First-principles data

According to DFT-r2SCAN, Cu on Si's site in 4H-SiC (P63mc) (on the 2b site with 4 C neighbours at a mean 1.89 Å) has a distance from the Cu atom to its nearest neighbour, C (charge 0) of 2.00 Å, a displacement of the Cu atom from the lattice site (charge 0) of 0.00 Å, a distance from the Cu atom to its nearest neighbour, C (charge -1) of 1.99 Å, a displacement of the Cu atom from the lattice site (charge -1) of 0.02 Å, a distance from the Cu atom to its nearest neighbour, C (charge -2) of 2.01 Å and a displacement of the Cu atom from the lattice site (charge -2) of 0.01 Å.